Simulation summary

rhombohedral Ga₃N₂As [R3, no. 146], at 4.5 GPa / SevenNet-l3i5 (machine-learned potential) / volume: 14.5 Å³/atom
β-TeO₂, at 2 GPa / rev-vdW-DF2 / hole conductivity effective mass (directional harmonic mean): 0.808 m_e
tetragonal Sc₅Ru₄In [P4/mmm, no. 123] / GGA-PBEsol / density of states N(E) averaged over approximately EF ± 0.2 eV: 0.625 states/eV per atom / GH: 54.41 GPa / Young's modulus (Voigt–Reuss–Hill average): 142.3 GPa / elastic stiffness c11: 235.6 GPa / elastic stiffness c12: 82.12 GPa / elastic stiffness c13: 85.54 GPa
Ag3AsSe3 [R3c], -1.5% biaxial strain in the (0001) plane / vdW-DF / theoretical bandgap: 0.81 eV
tetragonal CaTiPt₆ [P4/mmm, no. 123] / rMS-RPBEl / density of states N(E) averaged over approximately EF ± 0.2 eV: 0.688 states/eV per atom
monoclinic VAg₄ [C2/m, no. 12] / PET-OMat-S (machine-learned potential) / GH: 29.14 GPa / Young's modulus (Voigt–Reuss–Hill average): 78.43 GPa / highest Γ-point phonon frequency of the simulation cell: 182.1 cm⁻¹ / Poisson's ratio (Voigt–Reuss–Hill average): 0.346 / polycrystalline P-wave velocity: 3.660 km/s / S-wave velocity of the polycrystalline material: 1.777 km/s
CaF2-type NiSi₂ / PET-OMat-S (machine-learned potential) / formation enthalpy: -0.35 eV/atom [measured: formation enthalpy = -92.9 kJ/mol, or -0.321 eV/atom (298 K)]
monoclinic Y₃Sc₂SiTe₅ [C2/m, no. 12], +1.6% biaxial strain in the (010) plane / PET-OMat-S (machine-learned potential) / volume: 30.4 Å³/atom
hexagonal Cu₆BiSn [P6̄m2, no. 187] / SevenNet-l3i5 (machine-learned potential) / formation enthalpy: 0.09 eV/atom
cubic TaPt₃ [Pm3̄m, no. 221] / mBEEF / density of states N(E) averaged over approximately EF ± 0.2 eV: 1.139 states/eV per atom / ⟨vF⟩: 2.763 10⁵ m/s
orthorhombic Sc₃Pt₂Ga [Immm, no. 71], -0.5% biaxial strain in the (010) plane / SevenNet-0 (machine-learned potential) / volume: 19.1 Å³/atom
monoclinic Cr₃Pb₃STe₅ [Cm, no. 8] / r²SCAN / theoretical density: 7.160 g/cc / avg. NN distance rNN: 2.843 Å / a: 21.78 Å / lattice parameter b: 4.229 Å / unit-cell edge length c: 7.783 Å / ∠(a, c) of the conventional cell: 110.5 °
hexagonal UIr₃B₂ [P6/mmm, no. 191], +1.5% uniaxial strain along [0001], other dimensions held / GGA-PBEsol (remark: without LO-TO splitting) / highest-frequency Γ mode without LO–TO splitting: 643 cm⁻¹
RbPbCl3 [R-3], +1.6% biaxial strain in the (11-20) plane / GGA-PBEsol / volume: 35.8 Å³/atom
Ca5MgTe5S [Cm], +0.75% biaxial strain in the (100) plane / PET-MAD-S 1.6+D3(BJ) (machine-learned potential) / strain energy: 0.806 meV per atom / mean in-plane stress σ∥ (positive = tensile): 0.592 GPa
La3Ru2Ge3 [C2/m], -1% biaxial strain in the (010) plane / PET-OMAD-S (machine-learned potential) / volume: 22.3 Å³/atom